DFT results

Task: estimate the hybrid DFT (HSE06) result for the neutral V(Rb) defect (12-fold site) in tetragonal Mn2Rb3Br7 (#139) (supercell of 24 atoms) (remark: not the ground state).
Answer: computed maximum gap around the Fermi energy 2.923 eV, computed highest occupied to lowest unoccupied eigenvalue gap 0.000 eV, net spin magnetization integrated over the cell 19 μB and largest atomic spin magnetic moment 4.497 μB

Q: What does r2SCAN+D3(BJ)-ATM give for CrB-type NbB (Cmcm)?
A: The N(E) within ~0.2 eV of E_F is 0.235 states/eV per atom and the mean Fermi velocity ⟨v_F⟩ is 5.868 10⁵ m/s.

Q: What does DFT (r2SCAN) give for Cr substituting for Zn in stannite Cu2ZnGeS4 (I-42m) (1 in 5)?
A: The a-axis length is 5.321 angstrom, the unit cell dimension c is 10.50 angstrom, the average nearest-neighbor distance at the 4-coordinate dopant site is 2.383 angstrom and the per-atom volume change ΔV/V_0 is 0.321 %.

Task: estimate the HSE12s result for Nb3Ru7Ir2 (P-4m2).
Answer: N(E) within ~0.4 eV of E_F 0.798 states/eV per atom

Task: estimate the DFT (LDA) result for Au substituting for Cu (next to 8 Cu) in beta1-Cu3Al (Fm-3m) (1 in 24).
Answer: N(E) within ~0.4 eV of E_F 0.272 states/eV per atom

Q: What does DFT-PBEsol give for a (11-20) slab of rhombohedral SnBaO3 (#148) (8.5 Å thick film)?
A: The VBM depth below vacuum is 5.55 eV.
In experiments on SnBaO3 (Pm-3m), the ionisation energy is 7.01 eV.

Q: What does r2SCAN+SOC give for a (100) slab of tetragonal GaRhRuTa (#119) (10.3 Å thick film)?
A: The computed band gap is 0.00 eV.

Q: What does DFT-PBEsol give for a neutral Y vacancy (16-fold site) in Y3Cu7Zn2 (C2/m) (36-atom cell)?
A: The N(E) within ~0.4 eV of E_F is 0.559 states/eV per atom.

Task: estimate the SG4 result for a thin film exposing the (11-20) face of NiCaSi2 (~8 Å thick, indexed on the ordered crystal's axes, outermost Ca replaced by La).
Answer: N(E) within ~0.2 eV of E_F 0.433 states/eV per atom

Q: What does BEEF-vdW give for a (100) slab of orthorhombic WNbTaSi6 (#42) (9.2 Å thick film)?
A: The N(E) within ~0.2 eV of E_F is 0.395 states/eV per atom.

Task: estimate the DFT (r2SCAN) result for tetragonal SnZnPdIr (#119).
Answer: computed band gap 0.00 eV

Q: What does vdW-DF-cx give for the neutral V(Ni) defect (6-fold site) in tetragonal GaNi5Se8 (#119) (28-atom supercell, elemental reference states) (remark: doubtful: it includes the strain energy of another functional's geometry)?
A: The formation energy is 1.43 eV.